{"compound": "tetragonal GaPaMoO₆", "space_group": "P4₂nm", "method": "r2SCAN shifted to the HSE06 gap", "ordinary refractive index at 589 nm": 2.44, "refractive index n in the crystallographic c direction at λ = 589 nm": 2.46}
{"compound": "Lu2HgS4", "space_group": "Fd-3m", "method": "r²SCAN", "occupation n_5d per Lu atom": 1.8, "occupation n_4f per Lu atom": 14, "barycentre of the filled part of the Lu 4f band referenced to the valence band edge E_v [eV]": -3.79, "occupation n_5d per Hg atom": 10, "barycentre of the filled part of the Hg 5d band referenced to the valence band edge E_v [eV]": -6.20, "occupation n_3p per S atom": 4.8}